DFT results

| compound | space group | system | method | result |
|---|---|---|---|---|
| cubic KNbO$_{3}$ | - | - | MS2 | calculated lowest direct bandgap 2.247 eV |
| BaHgTe2 | R-3m | - | DFT (PBEsol) | calculated electronic band gap 0.2 eV |
| orthorhombic KLiAu$_{2}$S$_{2}$ | No. 38 | ε$_{biax}$ = +1.6% in the (001) plane, all other strains zero | DFT (PBE) | mean nearest-neighbour (NN) spacing 2.518 angstrom; shortest K–neighbor distance in the first coordination shell 3.087 angstrom; distance from K to its farthest first-shell neighbor 3.728 angstrom |
| trigonal Sn$_{2}$Ti$_{2}$SSe$_{7}$ | No. 156 | [11-20] axis strained uniaxially by +2.4% | HSE06 hybrid DFT | calculated lowest direct bandgap 0.742 eV |
| hexagonal HfNbC$_{2}$ | No. 187 | - | r2SCAN meta-GGA | D(E) averaged from about 0.2 eV below to about 0.2 eV above E$_{F}$ 0.596 states/eV per atom; mean Fermi velocity ⟨v$_{F}$⟩ 3.204 10⁵ m/s |
| hexagonal ordered W$_{0.5}$Mo$_{0.5}$S$_{2}$ | No. 187 | under biaxial strain of +1.5% in the (0001) plane | optB88-vdW | strain energy 6.832 meV/atom; average in-plane stress (σ$_{xx}$ + σ$_{yy}$)/2 (tensile > 0) 3.837 GPa |
| orthorhombic ordered W$_{0.5}$Mo$_{0.5}$Se$_{2}$ | No. 51 | under biaxial strain of -0.5% in the (001) plane | PBE+D3(BJ) | strain energy 0.428 meV/atom; average in-plane stress (σ$_{xx}$ + σ$_{yy}$)/2 (tensile > 0) -0.705 GPa |
| CaMg2As2 | P-3m1 | -0.8% biaxial strain in the (0001) plane | DFT (PBEsol) | strain energy 1.218 meV/atom; average in-plane stress (σ$_{xx}$ + σ$_{yy}$)/2 (tensile > 0) -1.044 GPa |